We ran HSE06 on a neutral boron vacancy defect in LaIr4B4 (P42/n, no. 86) (36-atom supercell, referenced to the pure elements) (remark: doubtful: it includes the strain energy of another functional's geometry) and found that its formation energy is 1.67 eV.
When a neutral tellurium vacancy defect (site 5 of 7) in Ge2Sb4STe7 (Cm, no. 8) (42-atom supercell, referenced to the pure elements) is calculated with r2SCAN (remark: doubtful: it includes the strain energy of another functional's geometry), the formation energy is 1.03 eV.
We ran SevenNet-0 (machine-learned potential) on a neutral silicon-on-indium antisite in Rh2InSi (P4/mmm, no. 123) (32-atom supercell, referenced to the pure elements) and found that its formation energy is 0.27 eV.
When a neutral ruthenium-on-titanium antisite (next to 1 Al, 8 Ru and 5 Ti) in Ti5Ru8Al3 (P2/m, no. 10) (32-atom supercell, referenced to the pure elements) is calculated with SG4 (remark: doubtful: it includes the strain energy of another functional's geometry), the formation energy is 2.62 eV.
When a neutral niobium vacancy defect (site 2 of 3) in Ta5Nb3C2N2 (P3m1, no. 156) (48-atom supercell, referenced to the pure elements) is calculated with r2SCAN, the formation energy is 3.15 eV.
When neutral hydrogen in an interstitial position in RbBeF3 (P212121, no. 19) (40-atom supercell, referenced to the pure elements) is calculated with OFR2 (remark: doubtful: it includes the strain energy of another functional's geometry), the formation energy is 2.27 eV.
We ran r2SCAN on a neutral Zn vacancy (site 1 of 3) in MgZn3O4 (P21/m) (32-atom cell, from the pure elements) and found that its formation energy is 4.98 eV.
We ran SevenNet-l3i5 (machine-learned potential) on neutral hydrogen in an interstitial position in LaCu5 (F-43m, no. 216) (in the lanthanum-rich limit, using a cell of 24 atoms) and found that its formation energy is -0.29 eV.